Simulation summary

TPSS gives Si2CGe [R3m, #160] a D(E) averaged from about 0.4 eV below to about 0.4 eV above EF of 0.229 states/eV per atom. r2SCAN meta-GGA predicts that Hf on the Ti site (Hf_Ti) in TiNbCN [R3m, #160] (1 in 7) has a D(E) averaged from about 0.4 eV below to about 0.4 eV above EF of 0.318 states/eV per atom. DFT (PBEsol) gives Si5Ge4Sn [R3m] a D(E) averaged from about 0.4 eV below to about 0.4 eV above EF of 0.104 states/eV per atom. DFT (PBE) predicts that AlNi intermetallic [R-3m, #166] has a D(E) averaged from about 0.4 eV below to about 0.4 eV above EF of 0.504 states/eV per atom. r²SCAN+D3(BJ) gives a neutral vacancy on the S sublattice (V_S) in NbWS2Se2 [P-6m2, #187] (24-atom cell) (remark: doubtful) a D(E) averaged from about 0.4 eV below to about 0.4 eV above EF of 0.251 states/eV per atom. r2SCAN meta-GGA gives P on the C site (P_C) (next to 1 Nb and 3 Si) in NbSiC2 [P63mc, #186] (1 in 16) a D(E) averaged from about 0.4 eV below to about 0.4 eV above EF of 0.357 states/eV per atom. r²SCAN+D3(BJ)-ATM predicts that V substituting for Ti in AlB2-type TiB2 [P6/mmm] (1 in 8) has a D(E) averaged from about 0.4 eV below to about 0.4 eV above EF of 0.179 states/eV per atom. rVV10 gives a neutral Sb-on-Te antisite defect (Sb_Te) (site 5 of 5) in Ge2InSbTe5 [P3m1, #156] (36-atom cell) a D(E) averaged from about 0.4 eV below to about 0.4 eV above EF of 0.330 states/eV per atom. r2SCAN meta-GGA predicts that Ge on the Al site (Ge_Al) (site 6 of 6) in TaNb2MoAl12 intermetallic [Pmmm, #47] (8.33% Ge) has a D(E) averaged from about 0.4 eV below to about 0.4 eV above EF of 0.366 states/eV per atom. r2SCAN meta-GGA predicts that FeCoNi6 intermetallic [P4/mmm, #123] has a D(E) averaged from about 0.4 eV below to about 0.4 eV above EF of 0.822 states/eV per atom, a spin polarization around the Fermi energy of -67.36 % and a maximum site-projected spin moment of 3.146 μB. DFT (PBEsol) gives PdZnAl4 intermetallic [R-3m, #166] a D(E) averaged from about 0.4 eV below to about 0.4 eV above EF of 0.302 states/eV per atom. DFT (PBEsol) predicts that Mg on the Bi site (Mg_Bi) in CsBi2 intermetallic [Fd-3m, #227] (1 in 16) has a D(E) averaged from about 0.4 eV below to about 0.4 eV above EF of 0.449 states/eV per atom. PBE+D3(BJ) gives Ta on the Nb site (Ta_Nb) in NbWSe3Te [P3m1, #156] (1 in 4) (remark: doubtful: the average over energy may be far from the value at the Fermi level itself, and can even change the other way) a D(E) averaged from about 0.4 eV below to about 0.4 eV above EF of 0.462 states/eV per atom. DFT-LDA gives strontium hafnium bismuth antimonide (SrHfBi4Sb2) [P-4m2, #115] a D(E) averaged from about 0.4 eV below to about 0.4 eV above EF of 0.588 states/eV per atom. revPBE predicts that hafnium niobium molybdenum nitride (Hf2NbMo3N6) [P-62m, #189] has a D(E) averaged from about 0.4 eV below to about 0.4 eV above EF of 0.292 states/eV per atom. r²SCAN+rVV10 predicts that cobalt tungsten phosphide (CoWP) [Pnma, #62] has a D(E) averaged from about 0.4 eV below to about 0.4 eV above EF of 0.554 states/eV per atom.